Computed values

Si(100)-(2×1), with one F on each dimer atom, etch step F2(g) → F (on a further Si) + F (on the site's neighbour Si and the site's own Si), with the surface's Si-Si (the named bond) parted (the first reaction of F2 near the Si-Si back bond of (*Si)2(*SiF)SiF; biaxially strained by -2%), 1.14 nm² cell by r2SCAN+rVV10 => change in the cell's outward dipole (at the transition state, from the surface before the step) -0.01 e Å, Hirshfeld charge of the reacting Si atom (at the transition state) -0.02 e, change in the cell's outward dipole (with the products adsorbed, from the surface before the step) 0.00 e Å
α-cristobalite SiO2(101) with a single-silanol surface concentration of 4.9 × 10¹⁴ cm⁻², reaction O-H* + SiMe3(NHSiMe3) + H2O → O-SiMe3* + SiMe3(NH2) + H2O (first ligand exchange), in-plane supercell area of 1.63 nm² by r2SCAN+rVV10 => change in the cell's outward dipole (after the step, with any gaseous product gone, from the surface before the step) 0.21 e Å
(100)-oriented Si0.5Ge0.5 with a 2×1 surface whose dimer atoms each carry one H, etch step (*Ge)(*Si)(*SiH)GeH + F2(g) → (*Si)(*SiH)GeHF + *GeF (F2 breaking the Ge-Ge back bond), bond cleavage at the Ge initially bound to H (1.54 Å), Si (2.40 Å), Si (2.46 Å) and Ge (2.44 Å), the broken bond being 2.44 Å long, 1.22 nm² cell by r2SCAN+rVV10 (remark: one random arrangement of the alloy) => change in the cell's outward dipole (after the step, with any gaseous product gone, from the surface before the step) -0.14 e Å
NH2/NH-terminated β-Si3N4(0001) (6.0 and 6.0 nm⁻², respectively), reaction Si-N-H* + Si2Cl6 → Si-N-Si(SiCl3)Cl2* + HCl (next cycle's ligand exchange; following N-H* + SiCl4 → N-SiCl3* + HCl and then N-SiCl3* + NH3 → N-SiCl2(NH2)* + HCl and then N-SiCl2(NH2)* + NH3 → N-SiCl(NH2)2* + HCl and then N-SiCl(NH2)2* + NH3 → N-Si(NH2)3* + HCl; the grafted Si is bonded to one NH of the surface; SiCl3 = trichlorosilyl), in-plane supercell area of 1.50 nm² by r2SCAN+rVV10 => change in the cell's outward dipole (after the step, with any gaseous product gone, from the surface before the step) -0.58 e Å